La<sub>4</sub>N<sub>2</sub>S<sub>3</sub> (Pnnm), (100) facet, 6.8 Å thick film by r2SCAN+D3(BJ) → valence band maximum below the vacuum level 4.92 eV
InAlPAs (R3m), (11-20) facet, 4.0 Å thick film by DFT-PBE → valence band maximum below the vacuum level 5.42 eV
In2Ga2AlAs5 (R3m), (11-20) surface, 6.3 Å film by DFT-PBE → valence band maximum below the vacuum level 5.05 eV
Ge3Sn (C2/m), (110) surface, 4.0 Å film, hydrogen-capped by DFT-PBEsol → valence band maximum below the vacuum level 5.39 eV